Calculated properties

La2NiAg in P4/mmm
functional: r2SCAN
lanthanum 5d occupation number per atom: 2.3
centroid of the occupied La 5d PDOS (EF = 0): -1.92 eV
lanthanum 4f occupation number per atom: 0.2
centroid of the occupied La 4f PDOS (EF = 0): -1.45 eV
nickel 3d occupation number per atom: 8.8
centroid of the occupied Ni 3d PDOS (EF = 0): -1.78 eV

Sr2Rh7P6 in P-421m
functional: r2SCAN
CIE 1976 lightness: 77
a* (CIELAB colour): -2
CIELAB b*: 2
CIELAB chroma C*: 3

As1 Ca1 I1 Mg1 in R-3m, rhombohedral
functional: r2SCAN
r2SCAN gap without SOC: 2.24 eV

In2 Mg1 Ti1 in P4/mmm, tetragonal
functional: r2SCAN
bulk resistivity times mean free path along the axis where the product is largest: 51.8 ×10⁻¹⁶ Ω m²

Ca2 Ge3 Nb1 Pt4 in P-4m2, tetragonal
functional: r2SCAN
N(EF) with SOC: 0.64 per eV per atom

O9 Ra3 Ta2 V1 in P-3m1, trigonal
functional: HSE06
calculated E_gap: 2.32 eV

Al1 Ga5 La6 in Immm, orthorhombic
functional: r2SCAN
volume-specific absorption cross-section σ_abs/V of a small sphere in H₂O (400–700 nm): 15 μm²/μm³
volume-specific absorption cross-section σ_abs/V of a small sphere in H₂O (700–1350 nm): 3.2 μm²/μm³

AcCrO3 in Pm-3m
functional: r2SCAN
Néel transition temperature: 337 K
TMF: 475 K
Curie–Weiss temperature: -530 K
energy span of the magnon dispersion: 84 meV
largest spin-wave velocity: 29 km s⁻¹

Fr1 O4 Pu1 in P4/mmm, tetragonal
functional: r2SCAN
distance between the nearest plutonium and oxygen atoms: 1.81 Å
distance between the nearest francium and oxygen atoms: 3.29 Å

Na2Mg2BiAs in P4mm
functional: r2SCAN+rVV10
mean Na Bader volume: 11.1 Å3
mean Mg Bader volume: 7.3 Å3
mean Bi Bader volume: 62.3 Å3
mean As Bader volume: 54.0 Å3

As1 Cl1 Se1 in P21/c, monoclinic
functional: r2SCAN+rVV10
electric field gradient Vzz at As: -17.6 ×10²¹ V/m²
asymmetry parameter of the electric field gradient at As: 0.98
magnitude of e²qQ/h at the As site: 132 MHz
highest NQR transition frequency for As: 76.0 MHz
electric field gradient Vzz at Se: -36.2 ×10²¹ V/m²
asymmetry parameter of the electric field gradient at Se: 0.47

Pd1 Pt2 Ti5 in P-4m2, tetragonal
functional: r2SCAN
mean Bader effective charge QB of Ti: 1.13 e
mean Bader effective charge QB of Pd: -1.10 e
mean Bader effective charge QB of Pt: -2.27 e

Ni4 Sc5 Si6 in Immm, orthorhombic
functional: r2SCAN
real part of the dielectric function at 633 nm: 8.5
imaginary part of the dielectric function at 633 nm: 21

I1 Ra2 Sb1 in R-3m, rhombohedral
functional: r2SCAN+rVV10
electron DOS mass mde: 1.0 mₑ
effective density of states at the conduction band edge at room temperature: 2.6e+19 per cm³
splitting between the lowest and second-lowest conduction bands: 1.62 eV
hole effective mass mh*: 3.0 mₑ
hole DOS effective mass: 9.3 mₑ
effective valence band density of states (300 K): 7.1e+20 per cm³

Bi1 N1 Pr2 in P4/nmm, tetragonal
functional: r2SCAN+rVV10
mean Bader effective charge QB of Pr: 1.70 e
mean Bader effective charge QB of Bi: -1.60 e
mean Bader effective charge QB of N: -1.81 e

K2 S3 Tl2 in C2/m, monoclinic
functional: r2SCAN+rVV10
valence-band hole effective mass at an angle of 30° to the reciprocal axis c*: 0.39 mₑ
mh* along b: 1.8 mₑ
hole mass mh at 8 degrees from [10−1]: 8.6 mₑ